Computed values

V2MnNiIr2Al2 (space group P-4m2) was studied in r²SCAN, where its states at Fermi level with spin-orbit coupling equals 0.63 per eV per atom and its cohesive energy with spin-orbit coupling equals 5.22 eV/atom. Zr4Nb2C3Bi3 (space group C2/c) was studied in r²SCAN, where its states at Fermi level with spin-orbit coupling equals 0.52 per eV per atom. Within r²SCAN, Ba2RhPt3Sb4 (space group P-4m2) is found to have a states at Fermi level with spin-orbit coupling of 0.57 per eV per atom. Within r²SCAN, La2IrCu3 (space group Fmmm) is found to have a states at Fermi level with spin-orbit coupling of 0.56 per eV per atom and a cohesive energy with spin-orbit coupling of 4.64 eV/atom.